1. W₅Li₇O₁₆ (P1): r²SCAN+U shear modulus of elasticity 48 GPa, tensile modulus 123 GPa
2. MnGe2 (I4/mcm): r2SCAN shear modulus of elasticity 67 GPa, tensile modulus 160 GPa
3. delafossite copper aluminum dioxide (R-3m): r2SCAN shear modulus of elasticity 89 GPa, tensile modulus 230 GPa
4. Sn3Se3S (P21/m): r2SCAN shear modulus of elasticity 7 GPa, tensile modulus 19 GPa
5. TiZrAs (I4/mmm): r2SCAN shear modulus of elasticity 78 GPa, tensile modulus 198 GPa
6. RuBaO₄ (P2₁/c): r2SCAN shear modulus of elasticity 18 GPa, tensile modulus 49 GPa
7. Sn₂AgTe₃ (Immm): r2SCAN shear modulus of elasticity 21 GPa, tensile modulus 55 GPa
8. Eu2MgH6 (P-3m1): r2SCAN shear modulus of elasticity 43 GPa, tensile modulus 101 GPa
9. K2MgBr4 (Cmmm): r²SCAN+rVV10 shear modulus of elasticity 9 GPa, tensile modulus 23 GPa
10. Co₂Na₄Cs₂O₅ (P4₂/mnm): r²SCAN+rVV10 shear modulus of elasticity 20 GPa, tensile modulus 53 GPa
11. BaV4O9 (P2/c): r²SCAN+U shear modulus of elasticity 53 GPa, tensile modulus 132 GPa
12. AlTc (P4/mmm): r2SCAN shear modulus of elasticity 87 GPa
13. Sn₃SrCs₄Se₉ (R3): r²SCAN+rVV10 shear modulus of elasticity 11 GPa, tensile modulus 28 GPa
14. FeNi₃S₄ (P-43m): r2SCAN shear modulus of elasticity 26 GPa, tensile modulus 67 GPa
15. zhangpeishanite (barium chlorofluoride): r2SCAN shear modulus of elasticity 21 GPa, tensile modulus 54 GPa
16. AlMg₂CuSe₄ (I-42m): r2SCAN shear modulus of elasticity 22 GPa, tensile modulus 59 GPa
17. Co₄Fe₃ (I4/mmm): r2SCAN shear modulus of elasticity 122 GPa, tensile modulus 306 GPa
18. TcSr₂O₄ (I4/mmm): r2SCAN shear modulus of elasticity 77 GPa, tensile modulus 196 GPa
19. Fe₄TaHf (P-3m1): r2SCAN shear modulus of elasticity 96 GPa, tensile modulus 242 GPa
20. Bi6MoO12 (R-3): r2SCAN shear modulus of elasticity 28 GPa, tensile modulus 73 GPa
21. HfTiO4 (P21212): r2SCAN shear modulus of elasticity 90 GPa, tensile modulus 238 GPa
22. NiCu₃Cs₂F₁₀ (P-1): r²SCAN+U shear modulus of elasticity 17 GPa, tensile modulus 46 GPa
23. GaHf₂Si (Amm2): r2SCAN shear modulus of elasticity 89.3 GPa, tensile modulus 222 GPa
24. Pt2Te (P63/mmc): r2SCAN shear modulus of elasticity 48 GPa, tensile modulus 132 GPa